First-principles data

crystal; case; method; remark; areal density of contacts from the film's Ti to the electrode's Sr [per nm²]; shortest length of contacts from the film's Ti to the electrode's Sr [Å]; mean length of contacts from the film's Ti to the electrode's Sr [Å]; areal density of contacts from the film's Ba to the electrode's Sr [per nm²]; shortest length of contacts from the film's Ba to the electrode's Sr [Å]; mean length of contacts from the film's Ba to the electrode's Sr [Å]
tetragonal (P4mm) BaTiO3(001) sandwiched between SrO-terminated SrRuO3(001) electrodes under short-circuit conditions; 9 cation planes thick, ending in TiO2, cubic perovskite SrRuO3 strained to fit the film, abrupt single-domain model, polarity named as it started, at the interface that the polarization points away from; r2SCAN+rVV10; "not checked against measurements; the film lost most of its polarization as it relaxed"; 25.4; 3.39; 3.39; 6.4; 3.90; 3.90